Computed values

crystal  symmetry  system  method  remark  Arrhenius activation energy at 300 °C of the net-transport (not tracer) diffusivity of Lu [eV]  log10 of the net-transport (not tracer) diffusivity of Lu in cm²/s at 100 °C  log10 of the net-transport (not tracer) diffusivity of Lu in cm²/s at 300 °C  log10 of the net-transport (not tracer) diffusivity of Lu in cm²/s at 400 °C  prefactor of the net-transport (not tracer) diffusivity of Lu [cm²/s]  activation volume of the net-transport (not tracer) diffusivity of Lu [atomic volumes]
LuAl₃  Pm-3m  Lu-rich by 0.2 at.%  r2SCAN + transition-state theory with r2SCAN vibrations  this method missed its lab check on diffusion in compounds; a lower path may exist  1.73  -27.2  -19.1  -16.8  0.0001  0.99